First-principles data

Calculations on TlInF$_6$ (R$\bar{3}$, rhombohedral) with r²SCAN+rVV10 yield an electron density-of-states effective mass of 0.52 m0, an electron effective mass in the lightest direction of 0.49 m0, a heaviest principal electron mass of 0.55 m0, a CB to CB+1 separation ΔE at the CBM k-point of 5.00 eV, a DOS effective mass m$_d$* for holes of 11.07 m0 and a m$_h$* along the lightest direction of 2.65 m0.